Calculated properties

CrZr3Se6 (#148) was studied in DFT-r2SCAN, where its a-axis lattice constant equals 6.501 Å, its c-axis lattice parameter equals 19.15 Å, its mass per unit volume equals 5.681 g/cm^3 and its mean nearest-neighbour distance equals 2.669 Å. Within DFT-r2SCAN, BiSnAu2 (#8) is found to have an a-axis lattice constant of 11.19 Å, a cell length b of 8.964 Å, a c-axis lattice parameter of 9.592 Å, a mass per unit volume of 12.27 g/cm^3, a mean nearest-neighbour distance of 2.839 Å and a conventional unit-cell parameter β of 125.6 deg. Within DFT-HSE06, stannite-type HgCu2GeS4 is found to have an a-axis lattice constant of 5.519 Å, a c-axis lattice parameter of 10.60 Å, a mass per unit volume of 5.437 g/cm^3, a mean nearest-neighbour distance of 2.303 Å, a minimum first-shell distance around Cu of 2.329 Å and a maximum first-shell bond length around copper of 2.329 Å. In experiments on it, a = 5.487, c = 10.543 Å (stannite, 300 K) and the density is 5.5339 g/cm³ (tetragonal, low-temperature modification, X-ray density). Within DFT-r2SCAN, Ta5CN4 (#166) is found to have an a-axis lattice constant of 3.128 Å, a c-axis lattice parameter of 38.10 Å, a mass per unit volume of 15.01 g/cm^3, a mean nearest-neighbour distance of 2.187 Å, a minimum first-shell distance around Ta of 2.164 Å and a maximum first-shell bond length around tantalum of 2.285 Å. Within DFT-HSE06, InMg2SbO6 (#146) (+1% uniaxial strain along [0001]) is found to have an a-axis lattice constant of 5.229 Å, a c-axis lattice parameter of 14.24 Å, a mass per unit volume of 5.632 g/cm^3, a mean nearest-neighbour distance of 2.014 Å, a minimum first-shell distance around In of 2.104 Å and a maximum first-shell bond length around indium of 2.266 Å. As measured, unstrained InMg2SbO6 (rhombohedral Mg3TeO6 type, R-3) has a density of 5.43 g/cm³ (X-ray density). AlCuTi2 (#11) was studied in DFT-r2SCAN, where its a-axis lattice constant equals 5.656 Å, its cell length b equals 2.881 Å, its c-axis lattice parameter equals 7.955 Å, its mass per unit volume equals 5.089 g/cm^3, its mean nearest-neighbour distance equals 2.624 Å and its conventional unit-cell parameter β equals 110.3 deg. Mg7Sn (P-6m2) was studied in DFT-r2SCAN, where its a-axis lattice constant equals 6.282 Å, its c-axis lattice parameter equals 5.255 Å, its mass per unit volume equals 2.671 g/cm^3 and its mean nearest-neighbour distance equals 3.128 Å. Within DFT-r2SCAN, Cu3Au2Ca2 (#12) (+1.2% uniaxial strain along [001]) is found to have an a-axis lattice constant of 10.04 Å, a cell length b of 4.375 Å, a c-axis lattice parameter of 6.493 Å, a mass per unit volume of 8.330 g/cm^3, a mean nearest-neighbour distance of 2.679 Å and a minimum first-shell distance around Cu of 2.512 Å.